DFT results

Q: What does harmonic transition-state theory on RPBE//rev-vdW-DF2 give for the elementary step *MoH → *Mo + *H on Mo(321)?
A: The log10 of the forward rate coefficient in s⁻¹ at 200 °C is 11.7, the log10 of the forward rate coefficient in s⁻¹ at 300 °C is 12.0, the log10 of the forward rate coefficient in s⁻¹ at 400 °C is 12.2 and the 300 °C reverse rate constant per site at unit coverages, log10(k/s⁻¹) is 11.0.

Q: What does ωB97X-D3(BJ) give for gaseous SiOBr (name: bromooxosilicon)?
A: The vibrational zero-point energy is 0.114 eV.

Task: estimate the LAK on r2SCAN geometries result for an O atom (bonded to 2 Ga and 1 Zn; 3.89 Å from the defect) at an O vacancy holding two H (charge 0; as two H on metals; the missing O was bonded to 3 Ga; nearest metals Ga at 1.6 Å, Ga at 2.0 Å, Ga at 2.1 Å, Ga at 3.5 Å and Ga at 3.5 Å) in gallium zinc oxide (amorphous, 5 Ga per 1 Zn) (remark: such values missed their lab check; a learned potential made the glass).
Answer: C_Q(¹⁷O) 4.67 MHz

Q: What does harmonic transition-state theory on r2SCAN+rVV10//rev-vdW-DF2 give for ring ligand detachment from adsorbed Co(cyclo[CCHCHCHCH]) to form Co* and cyclo[CCHCHCHCH]* on the mixed Al–Co termination of CoAl(110) (remark: the same calculation in rev-vdW-DF2 missed its lab check on barriers; the energy of spin polarization is rev-vdW-DF2's; the saddle has no imaginary mode on a rigid slab; may be too high, as its change with spin is borrowed; the slab's lower magnetic state isn't used)?
A: The log10 of the forward rate coefficient in s⁻¹ at 200 °C is 1.8, the log10 of the forward rate coefficient in s⁻¹ at 300 °C is 3.8 and the log10 of the forward rate coefficient in s⁻¹ at 400 °C is 5.2.

Q: What does r²SCAN give for the Fe$_{Ga}$ defect in beta-Ga$_{2}$O$_{3}$ [#12] (Ga_oct site, q = 0, total spin moment 5 μ$_{B}$ per defect)?
A: The smallest eigenvalue of the on-site force-constant matrix of Fe is 12.7 eV/Å², the intermediate principal value of the onsite force-constant tensor Φ$_{ii}$ of the iron atom is 17.3 eV/Å² and the on-site spring constant k$_{max}$ of iron in the direction of greatest stiffness is 18.7 eV/Å².

Task: estimate the LDA result for Zr-substituted perovskite CaTiO$_{3}$ (4 Zr on Ti sites per 8 formula units) (space group P1, single quasi-random configuration, relaxed stress-free cell, referred to pseudocubic axes a ≤ b ≤ c) (remark: not checked against measurements; includes local shifts around the defects).
Answer: average polar shift of Ti in the a direction 0.057 Å, average polar displacement of Ti along b 0.039 Å and average Ti polar off-centering along c 0.056 Å

Task: estimate the rev-vdW-DF2 result for the surface step Ta(CH$_{3}$)Cl$_{4}$* + H* ⟶ TaCl$_{4}$* + CH$_{4}$* on Al$_{3}$Ta(110) terminated by Al.
Answer: length of the breaking Ta-C bond in the transition state 2.46 Å, C-H bond length in the transition state (forming bond) 1.38 Å, imaginary frequency of the transition state (magnitude, rigid slab) 746 cm-1, total net Bader charge of the adsorbed species in the TS geometry -1.85 e and zero-point energy correction to the forward activation energy 0.03 eV

Q: What does PBEsol + Landauer transport give for the asymmetric 27.8° grain boundary (2 -8 7)/(-10 4 1) (Σ13) in CsCl-type NiAl (remark: the same calculation in r2SCAN missed its lab check on pure metals' clean boundaries; a form of nearly equal energy has another resistance)?
A: The specific resistance (resistance × area) is 0.647 fΩ m², the 1 − T̄ for electrons incident from the (2 -8 7) grain (T̄ = mean transmission probability) is 40.8 %, the 1 − T̄ for electrons incident from the (-10 4 1) grain (T̄ = mean transmission probability) is 39.0 % and the Landauer conductance per unit area is 0.6172 ×10¹⁵ S/m².